Formula & Symmetry & Functional & Remark & Formation energy referenced to the Pm-3m phases of TiCo and AlCo [meV/atom] \\
\hline
tetragonal Ti-Al-Co compound TiAlCo2 & #123 & AM05 & doubtful: it includes the strain energy of another functional's geometry & -59.56 \\